compound  space group  system  method  remark  result
first intermediate in the aqueous cleavage of the Si-N bond of SiF3-N(SiH3)2 (a cluster model of silicon nitride) by HF with H3PO4  -  3 further explicit waters, etchant at 1 mol/L, its parts already together, associative path; at this point: adduct  B3LYP-D4/C-PCM  -  silicon–nitrogen separation along the bond to the leaving group 1.729 Å
aqueous equilibrium [CoCl4(H2O)2]⁻ ⇌ [CoCl4(OH)]²⁻ + H2O + H⁺  -  -  PBE0-D3(BJ)/SMD//B3LYP-D4 with no outer waters and a literature proton hydration energy  the same calculation in ωB97M-V/SMD missed its lab check; the method's mean absolute error on like measurements is 4.1 log units; a closed shell was kept, though an open one is lower; a structure keeps a stray imaginary mode  dissociation constant (pKa, 25 °C) 0.5
isolated neutral Sb–Ir atom pair  -  screened-to-unscreened ratio of the internuclear potential, for the lowest state found  scalar-relativistic r²SCAN  not checked against measurements  screening function χ at an internuclear separation of 0.9 Å 0.00782; screening function χ at an internuclear separation of 1 Å 0.00551
amorphous Ga-Zn mixed oxide with a molar Ga-to-Zn ratio of 5:1  -  Ga atom (bonded to 4 O at 1.78 to 1.93 Å), non-defective cell, melt-quench realization 1  LAK on r²SCAN geometries  such values missed their lab check; a learned potential made the glass  C_Q (e²qQ/h) of ⁷¹Ga 25.9 MHz
Si0.5Ge0.5(100) (2×1) reconstruction with one Cl on each atom of the dimers  -  etch step (*Ge)(*GeCl)(*Si)SiCl + HCl(g) → (*Ge)(*GeCl)SiCl2 + *SiH (HCl breaking the Si-Si back bond), 1.22 nm² supercell  ωB97M-V//r²SCAN+rVV10  r2SCAN+rVV10 missed its lab check on barriers; one random arrangement of the alloy  energy barrier from the adsorbed state 1.80 eV; apparent activation barrier relative to the separated reactants 1.64 eV; activation barrier in the reverse direction 1.84 eV; max_(i<j) (Ej − Ei) along the reaction path 1.80 eV
O-atom transfer CrO2Cl2(g) + CO(g) → CrOCl2(g) + CO2(g)  -  -  ωB97M-V//ωB97X-D3(BJ)  this method missed its lab check on activation energies; spin-contaminated  298 K activation enthalpy for the singlet channel measured from the separated-reactant asymptote 83.3 kJ/mol
OH-terminated amorphous SiO2 (4.1 OH nm⁻²)  -  reaction O-H* + HfCp2Me2 → O-Hf(C5H5)2Me* + CH4 (HfCp2Me2 = bis(cyclopentadienyl)dimethylhafnium) at a full inhibitor layer of acetic acid (bound by AcOH + OH* → C2H3O2* + H2O; 3.4 per nm²), surface cell area 1.45 nm²  rev-vdW-DF2//r²SCAN+rVV10  not checked against measurements; a spectator ligand has slipped on or left its metal; one patch of a glass that a learned potential made; the slab has a lower form  energy of the adsorbed products relative to the separated reactants -0.56 eV; reaction energy from the separated reactants to the separated products -0.42 eV
a-InGaZnO (In:Ga:Zn = 4:1:1)  -  Zn atom (bonded to 4 O; 2.34 Å from the defect) at interstitial H (charge -1; as H on metal; nearest metals Zn at 1.7 Å, Ga at 1.7 Å, Zn at 2.3 Å, Zn at 2.7 Å and Ga at 3.1 Å)  r2SCAN  such values missed their lab check; a learned potential made the glass; usually not the lowest form at this charge  ⁶⁷Zn quadrupolar coupling constant C_Q 20.5 MHz; electric-field-gradient (EFG) asymmetry η 0.43
Al(CH3CH(CH2)CH3)2(acac) on Al/Rh-terminated RhAl(110)  -  acac: acetylacetonate  rev-vdW-DF2  -  intra-adsorbate C–H bond length 1.15 Å; d_max(Al-O) within the adsorbate 1.88 Å; d_max(C-O) within the adsorbate 1.46 Å
surface reaction N2H4(ads) + Br(ads) → NH2NH(ads) + HBr(ads) on N-terminated ε-TaN(10-11)  -  -  r²SCAN+rVV10//rev-vdW-DF2  the same calculation in rev-vdW-DF2 missed its lab check  reaction barrier referenced to the separately adsorbed reactants 2.03 eV
WSi2 (tungsten disilicide)  I4/mmm  Mg_Si defect  RPBE on r²SCAN geometries  not checked against measurements; may not be converged with the cell's size  Mg impurity formation energy, referenced to bulk Mg and bulk Si 1.17 eV
elementary step AlCl3F* + * → AlCl3* + F* on RuAl(100) with Al termination  -  -  optB88-vdW//rev-vdW-DF2  this method puts whole depositions too far uphill  reaction energy with each species adsorbed separately 0.34 eV
gas-phase reaction [La(OMe)3]2 → 2 La(OMe)3  -  -  PBE0-D3(BJ)  not checked against measurements  dissociation enthalpy (T = 298 K) 196.6 kJ/mol; molar reaction entropy Δ_rS_m at 298 K and 1 bar 184 J/(mol K)
4H-silicon carbide  P63mc  Ti_i defect, 4H polytype, charge +2, spin 1, about C3v symmetry, nucleus: C with 4 Si at 1.78 to 1.90 Å, 3.99 Å from the atom with the most spin, mean of 3 alike  HSE06  -  A(¹³C) principal value (smallest in magnitude) 4.23 MHz; principal ¹³C hyperfine coupling constant of intermediate magnitude 4.27 MHz; ¹³C hyperfine tensor eigenvalue with the largest absolute value 6.35 MHz; part of the ¹³C hyperfine constant a_iso due to core-electron spin polarization -0.35 MHz
Σ75 (7-51)[11-2] symmetric tilt grain boundary in rock-salt MgO  -  -  r2SCAN  not checked against measurements  GB energy 2.262 J/m^2; grain-boundary free volume per unit area 0.46 Å
Ru(0001)-(2×2) with 0.25 ML of O in hcp sites  -  As atom (bonded to 3 H, and to Ru of the surface) of intact adsorbed AsH3, adsorption density 0.99 nm⁻²  PBEsol ΔSCF on r²SCAN+rVV10 geometries  its lab check passed, but had no case like this; its calibration, in a metal, may not carry over; at best metastable, as a reacted form is lower  As 3d5/2 binding energy (referenced to the Fermi level, calibrated to one measured line) 42.28 eV